{"compound": "non-crystalline GeSe", "system": "reaction Ge-Se + CH3OH → Ge-OCH3 + H-Se of one molecule with one Ge-Se bond, at one 2.42 Å bond picked as typical, with the attacked Ge bonded to 3 Se and 1 Ge, and the leaving Se to 2 Ge at an angle of 93° to the bond, in the product", "method": "r²SCAN+rVV10", "remark": "a learned potential made the glass; other bonds change too", "Bader effective charge of the Ge being attacked [e]": 0.97, "Bader charge of the leaving selenium [e]": -0.18, "QTAIM charge of the molecule's O atom [e]": -1.21, "net atomic charge of the transferred H from Bader analysis [e]": -0.06}